DFT results

[DFT (PBEsol)] Ru2WN3 (P3m1), neutral Ru vacancy (site 1 of 4), 48-atom cell: average outward displacement of the defect's nearest neighbors = -0.206 Å, largest displacement of a host atom = 0.268 Å
[DFT (r2SCAN)] Sn2Ge3Si3 (Pm), neutral Ge-on-Si antisite (next to 1 Ge and 3 Sn), 32-atom cell: average outward displacement of the defect's nearest neighbors = 0.033 Å, largest displacement of a host atom = 0.036 Å